(01-12) surface of InF3, top In atom (originally bonded to 6 F) carrying 3 CH3 (the surface has 3 F fewer), 1.17 nm² slab cell by r2SCAN+rVV10 (remark: a state may be metastable) → atoms-in-molecules (AIM) Bader charge of In 1.56 e, overall QTAIM (Bader) charge of the ligands -0.76 e, displacement of the In atom away from the surface 1.48 Å, minimum In-surface bond length 2.26 Å, remaining surface coordination of the In atom, ligands excluded 2